First-principles data

## V_O near the interface of amorphous SiO2 deposited on monolayer MoS2, 5.1 Å into the amorphous SiO2 from interface 1, at a site bonded to 2 Si
HISS results
remark: one site in one model; not converged with the cell's size; the same calculation in HSE06 missed its lab check
ε(+2/0) − E_VBM (monolayer MoS2): 0.22 eV